Compound & Case & Method & Remark & Initial-state O 1s binding-energy shift (relative to its element's mean in the defect-free film) [eV] & Initial-state O 1s binding-energy shift (relative to the same atom without the defect) [eV] \\
\hline
a-InGaZnO$_4$ (cooling rate 270 K/ps) & O atom (bonded to 1 In and 2 Ga; to 2 In and 2 Ga without the defect; 3.79 Å from the defect) at interstitial H (charge -1; as a hydroxyl; nearest metals Ga at 2.2 Å, In at 2.6 Å, In at 2.6 Å, Zn at 2.9 Å and In at 3.4 Å) & r2SCAN & not checked against measurements; a learned potential made the glass; it may ionize in a larger cell; metals trap two of the electrons, and in HSE06 such forms are almost never as stable as charge +1; without the cell's charged background, about 0.2 eV higher per unit of positive charge; with the core hole its sign may differ & -0.18 & -0.20 \\